H2O on O/Ru(10-15) at an O precoverage of 13.3 atoms/nm², 1.35 nm² cell
functional: rev-vdW-DF2
remark: the layer rearranges into a higher form than its reference, and a lower one may exist; the search may have missed a lower arrangement of the layer
minimum bond length from adsorbed-species oxygen to surface ruthenium: 2.21 angstrom
r_max(O–H), adsorbate-internal bonds: 0.99 angstrom

BuOH adsorbed on bare RuO2(110), coverage 0.85 per nm², intact
functional: r²SCAN+rVV10
remark: the slab's magnetism is unchecked; the slab's magnetism is probably much exaggerated
min. d(O–Ru), adsorbate O to surface Ru: 2.13 angstrom
min. d(H–Ru), adsorbate H to surface Ru: 2.01 angstrom
shortest H···O hydrogen-bond distance in O-H···O, adsorbate as donor: 1.89 angstrom
largest change in O–H bond distance upon adsorption: 0.025 angstrom
largest change in C–H bond distance upon adsorption: 0.025 angstrom
largest change in C–O bond distance upon adsorption: 0.020 angstrom